Computed values

formula  space group  case  method  remark  result  experimental value
tetragonal Sc-Co-Sn compound Sc5Co4Sn  P4/mmm  -  HSE06  doubtful: it relaxed to a cell whose proportions differ from the given one's by over 8%  volume 18 Å³/atom  -
Ca2Sn4Se3S3  P2/m  -  LDA  doubtful: the gap is so narrow that the bands may be inverted  electron effective mass 0.15 m_e  -
orthorhombic Ta-Co-Cu compound Ta6Co5Cu  Immm  -  PBEsol  -  volume 14 Å³/atom  -
orthorhombic V2ZrTaW4Si4  Amm2  -  optB86b-vdW  -  calculated band gap 0.0 eV  -
C10H2I2O2S2  P21/c  at 3 GPa  rVV10  doubtful: two programs disagree under rVV10  electron effective mass 2.36 m_e  -
tetragonal EuHCl (europium hydride chloride)  P4/nmm  -  WC  -  magnetic moment 2.3 μB/atom  -
tetragonal copper indium bismuth selenide CuIn2BiSe2  I-4m2  -  LDA  doubtful: it includes the strain energy of another functional's geometry  formation energy -0.2 eV/atom  -
tetragonal strontium rhodium cobalt silicide Sr2RhCoSi2  P-4m2  -  PBEsol+DMFT  -  largest lasting moment of a d shell in the paramagnet 0.078 μB; largest instantaneous moment of a d shell 1.367 μB; mass enhancement of the quasiparticles 1.083  -
KBaSb  P-62m  -  PBEsol  without LO-TO splitting  highest zone-center phonon 154 cm-1  -
hexagonal Ti2N2Se  P63/mmc  -  SevenNet-l3i5 (machine-learned potential)  -  elastic constant C44 33.31 GPa; Poisson's ratio (Hill average) 0.393; longitudinal speed of sound in a polycrystal 6.192 km/s; transverse speed of sound in a polycrystal 2.605 km/s; elastic Debye temperature 372.8 K  -
orthorhombic Pt-Ni compound Pt2Ni  Cmcm  -  r²SCAN  -  density of states within about 0.2 eV of the Fermi level 0.974 states/eV per atom; spin polarisation near the Fermi level -51.90 %; largest spin moment on one atom 1.004 μB  -
rhombohedral In5PAs4  R-3m  -  MS-PBEl  doubtful  density of states within about 0.2 eV of the Fermi level 0.495 states/eV per atom  -
rock-salt baria  Fm-3m  -  PET-OMat-S (machine-learned potential)  -  shear modulus (Hill average) 37.26 GPa; Young's modulus (Hill average) 94.47 GPa; elastic constant C11 120.2 GPa; elastic constant C12 41.52 GPa; elastic constant C44 35.94 GPa; Poisson's ratio (Hill average) 0.268  shear modulus = 36.79 GPa (rock salt, 296 K, adiabatic, Hill average of single-crystal constants, ultrasonic pulse), C11 = 126.14 GPa (rock salt, 298 K), C12 = 48.1 GPa (single crystal, 293 K, ultrasonic), C44 = 35.5 GPa (single crystal, 293 K, ultrasonic), Poisson's ratio = 0.297 (rock salt, 298 K, adiabatic, Hill average of single-crystal constants, ultrasonic pulse)
triclinic K2Sb2SSe3  P1  pressurized to 4 GPa  SevenNet-l3i5 (machine-learned potential)  -  volume 27 Å³/atom  -
tetragonal Fe-Pt-Pd-Mn compound FePtPdMn  I-4m2  -  RPA@PBEsol  doubtful: it includes the strain energy of another functional's geometry  formation energy -0.4 eV/atom  -
monoclinic C22H18N4O6S2  P21/c  +1.5% strain along [100], no Poisson relaxation  LDA  -  hole mass (harmonic mean over directions) 4.808 m_e  -